Computed values

Q³ α-cristobalite SiO2(101) surface (4.9 SiOH nm⁻²), band of the Hf-O stretch of OH bonded to Hf (one mode per cell) at the reacting site before the step Hf-O-H* + Ti(OMe)4 → Hf-O-Ti(OMe)3* + MeOH (earlier: HfCl4 binds at O-H and loses Cl as HCl, then H2O replaces the grafted group's Cl with OH, releasing HCl (three times)), computational cell 1.6 nm² in area by DFT (PBEsol) => avg. bond length (stretching bonds) 1.915 Å
Sb substituting for Si close to the interface of SiO2 with the polar 4H-SiC surfaces, site bound to 4 C in 4H-SiC, 1.3 Å from interface 2, where its (000-1) carbon face meets SiO2 by HSE06 hybrid DFT (remark: one site in one model) => net spin polarization N↑ − N↓ in charge state -1 0.00 μ_B, nearest-neighbor distance of the Sb atom, to C, charge state -1 2.048 Å, IAO partial charge on Sb (charge state -1) 1.49 e
hexagonal dipalladium silicide [P-62m], Sn solute, chemical-potential range limited by precipitation of the pure elements or by vacancies forming spontaneously, without other compounds as competing phases by optB86b-vdW on r2SCAN geometries (remark: the same calculation in r2SCAN missed its lab check; this route is in doubt) => equilibrium activation energy for diffusion by the Pd vacancy mechanism, relative to its most stable site (Pd-rich limit) 5.66 eV, activation energy for Pd-vacancy-mediated diffusion at equilibrium under Si-rich conditions, referenced to the most stable site 1.62 eV
gas-phase abstraction Cu(P(CH3)3)Cp + H → Cu(P(CH2)(CH3)2)Cp + H2 by r2SCAN-D4//ωB97X-D3(BJ) (remark: the same calculation in ωB97M-V missed its lab check on transition metals' reaction enthalpies) => enthalpy of reaction at 298 K -33.1 kJ/mol
the aqueous oxidation of the Ge-H bond of GeH(SiH3)2-H (a cluster model of SiGe) by ClO⁻, 3 further explicit waters, etchant at 1 mol/L, one-step oxidation by LC-ωPBE-D3(BJ)/SMD//B3LYP-D4 (remark: this method missed its lab check; B3LYP-D4 and ωB97M-V disagree, so the saddle may be misplaced; only the oxidant's O transfer was searched, and its Cl transfer may be much faster; ωB97M-V's barriers for Ge and SiGe are far above those from measured etch rates) => effective activation Gibbs energy at 25 °C (maximum rise above the lowest preceding minimum, reactants included) 153.6 kJ/mol, per-bond log10 TST rate (rate in s⁻¹) for 1 M etchant at T = 25 °C -14.1
amorphous InZnO_x (In/Zn = 2/1), O atom (bonded to 4 In; 3.50 Å from the defect) at interstitial H (charge -1; as a hydroxyl; nearest metals In at 2.4 Å, In at 2.5 Å, In at 2.6 Å, Zn at 2.6 Å and In at 2.9 Å) by LAK on r2SCAN geometries (remark: such values missed their lab check; a learned potential made the glass; the structure isn't a minimum in HSE06; it may ionize in a larger cell; metals trap two of the electrons, and in HSE06 such forms are almost never as stable as charge +1; includes a lasting rearrangement of the glass) => ¹⁷O quadrupole coupling constant (C_Q) -2.57 MHz
amorphous InGaO_x (In/Ga = 1/5), O atom (bonded to 1 In and 2 Ga; 2.98 Å from the defect) at an O vacancy holding one H (charge +1; as H on metal; the missing O was bonded to 4 Ga; nearest metals Ga at 1.9 Å, Ga at 2.1 Å, Ga at 2.5 Å, Ga at 2.7 Å and Ga at 3.0 Å) by HSE06 on r2SCAN geometries (remark: such values missed their lab check; a learned potential made the glass; the structure isn't a minimum in HSE06; includes a lasting rearrangement of the glass) => ¹⁷O quadrupole coupling constant (C_Q) 6.92 MHz
amorphous HfO2 with a surface fluorine density of 6.7 nm⁻², Cl atom (bonded to B, and to Hf of the surface; Cl-B 1.97 Å, Cl-surface Hf 2.62 Å) of intact adsorbed BCl3, 0.84 nm⁻² coverage by HSE06 ΔSCF on r2SCAN+rVV10 geometries (remark: not checked against measurements; one small patch, and a learned potential made the glass; the surface is metastable, as it has a lower form) => Cl 2p3/2 binding energy shift relative to Cl bonded to B in gas-phase BCl3 -1.75 eV
hydroxylated hexagonal La2O3(0001), with 10.0 OH per nm², Cl atom (bonded to 3 La of the surface; accepting an H bond from O) of reacted SiHCl3 (split into Cl2HSi (on O) and Cl (on La)), coverage 0.83 per nm² by PBEsol ΔSCF on r2SCAN+rVV10 geometries (remark: not checked against measurements; one of several forms of this termination; the surface is metastable, as it has a lower form; other products may be lower; a little less sure, as it converged slowly) => Cl 2p3/2 binding energy shift relative to Cl bonded to Si in gas-phase SiHCl3 -4.87 eV
product complex of the gas-phase abstraction Pt(CH3)2(cod) + F → Pt(cyclo[CH2CH2CHCHCH2CHCHCH])(CH3)2 + HF, doublet; cod: 1,5-cyclooctadiene by ωB97X-D3(BJ) => entropy with respect to the infinitely separated reactants (298 K, 1 bar) -91.8 J/(mol K), q_Hirshfeld (first reactant fragment) 0.24 e, integrated spin density on the atoms of reactant 1 1.00
7-cation-layer free-standing (0001) slab of hexagonal wurtzite ZnO (P63mc), 2×2 cell, with 2 × (OH⁻ added on the positive face and H⁺ added on the negative face), doped with 1 Ga for Zn and 1 N for O per 36 Å² cell, dopants in the outermost cation layer at the polarization's positive face by r2SCAN+rVV10 (remark: not checked against measurements) => minimum separation d_min between gallium and nitrogen atoms 3.72 Å, average change in bond vectors far from the dopants 0.01 Å
rutile SnO2 [P42/mnm], N on O's site next to N on O's site, charge -1, Cs but nearly C2h symmetry, local vibrational mode: the 2nd highest of 2, mainly a stretch of Sn-N by PBEsol at r2SCAN's lattice (remark: its lab check passed, but had no case like this; may lie within the host's longitudinal optical band) => ω_harm 782 cm-1
the aqueous cleavage of the Si-As bond of SiF3-AsH2 (a cluster model of arsenic-doped silicon) by HF, 3 further explicit waters, etchant at 1 mol/L, associative path by ωB97M-V/C-PCM//B3LYP-D4 (remark: this method missed its lab check) => relative Gibbs energy of the pre-reactive complex (25 °C, separated reactants as zero) 38.6 kJ/mol, ΔG(INT1, adduct) at 25 °C relative to separated reactants 20.5 kJ/mol, Gibbs free energy change ΔG on going from the separated reactants to the second TS (Si–O bond formation) at 25 °C 59.1 kJ/mol, Gibbs free energy change from the separated reactants to the second intermediate, an adduct, at 25 °C 53.7 kJ/mol, Gibbs free energy of TS3 (Si-As bond cleavage and H transfer) relative to the separated reactants at 25 °C 52.7 kJ/mol
Sn atom dissolved interstitially in amorphous ZrO2, charge state +2, averaged over the lowest-energy site in each cell by r2SCAN meta-GGA (remark: this method missed its lab check; a learned potential made the glass) => first-neighbour distance of the Sn atom 2.07 Å
Mg-substituted bare GaN(10-10) (single Mg, nearest same-type top-layer site not bonded to the reaction site), reaction NH3(g) → NH2* + H* (dissociative adsorption; NH2 goes to the Ga atom and H to the N atom) at two bonded surface atoms (bare Ga and bare N), slab model with a 1.32 nm² lateral cell by transition-state theory on r2SCAN+rVV10 (remark: this method missed its lab check on barriers; the adsorbed state is at another site) => lg(k/s⁻¹), adsorbed state → TS, at 700 °C 9.0, lg(k/s⁻¹), adsorbed state → TS, at 900 °C 9.8, lg(k/s⁻¹), adsorbed state → TS, at 1100 °C 10.3
amorphous InZnO_x (In/Zn = 5/1), O atom (of a hydroxyl; neighbours In at 2.13 Å (which has 6 O), In at 2.29 Å (5 O), In at 2.36 Å (6 O); H at 0.968 Å; 0.97 Å from the defect) at interstitial H (charge +1; as a hydroxyl; nearest metals In at 2.5 Å, In at 2.6 Å, In at 2.7 Å, In at 2.8 Å and In at 3.2 Å) by r2SCAN meta-GGA (remark: such values missed their lab check; a learned potential made the glass) => ¹⁷O quadrupole coupling constant (C_Q) -6.39 MHz, electric-field-gradient (EFG) asymmetry η 0.61